Simulation summary

r2SCAN meta-GGA gives an O atom (bonded to 1 In, 1 Ga and 2 Zn at 1.93 to 2.26 Å) in a-InGaZnO4 model prepared by cooling at 3 K/ps (quenched structure 2, no defects) (remark: such values missed their lab check; a learned potential made the glass) a quadrupole coupling C_Q of ¹⁷O of 1.65 MHz and a field-gradient asymmetry η of 0.83.

ωB97M-V//ωB97X-D3(BJ) predicts that an intermediate of the gas-phase ligand exchange Al(CH3)2Cl + AlI3 → Al(CH3)ClI + Al(CH3)I2 (singlet, with both the old and the new bonds) (remark: not checked against measurements) has an enthalpy at 298 K relative to the separated reactants of -85.6 kJ/mol.

LDA on r2SCAN+rVV10 geometries predicts that bulk non-polar orthorhombic (Pbcn) ZrO2 (remark: not checked against measurements; the Pbcn crystal isn't quite a minimum) has an energy relative to the bulk monoclinic (P21/c) phase of 198.1 meV per cation.

RPBE//rev-vdW-DF2 gives BH adsorbed on Rh(111) precovered with 13.9 F per nm² (1.01 nm² cell) (remark: the same calculation in rev-vdW-DF2 missed its lab check on clean surfaces; an adsorbed state may be short-lived) a formation energy (against BH3(g) and H2(g)) of -0.01 eV and a change in adsorption energy from the clean surface (positive if weaker) of 1.60 eV.

PBE0-D3(BJ)//ωB97X-D3(BJ) predicts that SH⁻ formation from Se(SH)2 by gas-phase DEA with loss of neutral Se(SH) (remark: not checked against measurements) has a thermochemical threshold energy at 0 K of -0.01 eV.

optB88-vdW//rev-vdW-DF2 predicts that the reaction Mo(PhEt)2* + O* → Mo(cyclo[C(CHCH3)CHCHCHCHCH])(PhEt)* + OH* on Mo(110) precovered with 4.6 O per nm² (1.75 nm² cell, PhEt: ethylbenzene) (remark: the same calculation in rev-vdW-DF2 missed its lab check on clean surfaces' barriers) has an activation barrier from the separately adsorbed reactants of 1.70 eV.

r2SCAN+rVV10 predicts that vacancy-compensated Al-doped HfO2 in the antipolar Pbca structure, 6.25% Al on cation sites, 1.56% V_O on O sites (Hf30Al2O63 SQS supercell, one configuration, matched to the polar phase's (001) plane at +2% biaxial strain, own lowest-energy orientation) (remark: not checked against measurements) has a theoretical band gap (counting any defect levels) of 4.27 eV.

HISS predicts that La on Hf's site next to a vacancy of O in monoclinic HfO2 (P21/c) (on the O site with 3 Hf neighbours at a mean 2.08 Å, net spin 1 μB at charge 0 and 0 μB at charge -1) (remark: such values missed their lab check) has a vertical emission energy if radiative (electron capture at charge 0) of 0.35 eV and a vertical photoionization energy (electron release from charge -1) of 2.34 eV.

transition-state theory on optB88-vdW//r2SCAN+rVV10 gives the reaction O-H* + Hf(MeCp)2Me2 → O-Hf(MeCp)2Me* + CH4 (Hf(MeCp)2Me2 = dimethylbis(methylcyclopentadienyl)hafnium) at a full inhibitor layer of acetic acid (bound by AcOH + OH* → C2H3O2* + H2O; 3.4 per nm²), less one molecule per cell, on amorphous SiO2 with 4.1 OH/nm² (1.45 nm² surface unit cell, gas-phase pressure of 10 Pa) (remark: not checked against measurements; one patch of a glass that a learned potential made; the separated products may be too high; the slab has a lower form; with estimated vibrations) a Arrhenius activation energy of desorption of the gaseous product (250 °C) of 0.20 eV and a log10 of the rate constant of desorption of the gaseous product in s⁻¹ (250 °C) of 11.0.

rev-vdW-DF2 predicts that Ir(acac)3 adsorbed on Ir(111) precovered with 3.7 NH per nm² (1.61 nm² cell, acac: acetylacetonate) (remark: this method missed its lab check on clean surfaces; the search may have missed a lower arrangement of the layer) has an adsorption energy (negative if bound) of -1.18 eV.

B2GP-PLYP-D3(BJ)//ωB97X-D3(BJ) predicts that the HOSO3 + H⁻ channel of DEA to gaseous H2SO4 (parent molecule: sulfuric acid) (remark: not checked against measurements) has a thermochemical threshold energy at 0 K of 4.08 eV.

r2SCAN meta-GGA predicts that diffusion of the interstitial O in bulk CsCl-type NiAl (remark: not checked against measurements) has a migration barrier of 0.06 eV.